compound	case	functional	remark	potential step from the dopant (rise of SiO2's bands against Si's) [eV]
SiO2/Si(111):B_Si, interface site, graded model	1.95×10¹⁴ per cm²	r²SCAN	a nearly equal site gives another shift; includes band bending; an idealized interface; this method failed its lab check	0.50
Cl_i at the SiO2/Si(111) interface (abrupt interface model)	1.95×10¹⁴ per cm²	r²SCAN	another sort of site lies lower; includes band bending; a lone dopant may differ; an idealized interface; this method failed its lab check	0.22